Calculated properties

boron nitride, atomically thin sheet; r²SCAN+D4; CBM depth below vacuum 0.8 eV
TiSnS4, sheet, -2% biaxial strain in its plane; hybrid DFT (HSE06); CBM depth below vacuum 6.1 eV
MoSTe, atomically thin sheet; HSE06@PBE (remark: doubtful); CBM depth below vacuum 2.9 eV
Al6Se5S, atomically thin sheet, biaxially strained in plane by +0.5%; HSEsol; CBM depth below vacuum 3.8 eV
ordered Sb2Se1.5Te1.5, atomically thin sheet, biaxially strained in plane by +3%; DFT-PBE; CBM depth below vacuum 5.2 eV
BiSb3Te6, atomically thin sheet; hybrid DFT (HSE06); CBM depth below vacuum 4.2 eV
SbAsSe2Te, sheet; hybrid DFT (HSE06) (remark: doubtful); CBM depth below vacuum 4.0 eV
Mo3S5Te, sheet; HSE06@PBE (remark: doubtful); CBM depth below vacuum 3.3 eV
GaS, sheet, on the lattice of GaSe; HSE06@PBE; CBM depth below vacuum 4.2 eV
Ge2CO2, atomically thin sheet, biaxially strained in plane by -1.5%; DFT-PBEsol; CBM depth below vacuum 5.8 eV
GeSb2Se4, sheet, +2% uniaxial strain in its plane, at right angles to a shortest lattice vector; DFT (r2SCAN) (remark: doubtful); CBM depth below vacuum 4.8 eV
germanium selenide, atomically thin sheet, ε = +2.25% along the shortest lattice translation, zero transverse strain; DFT-PBE; CBM depth below vacuum 3.5 eV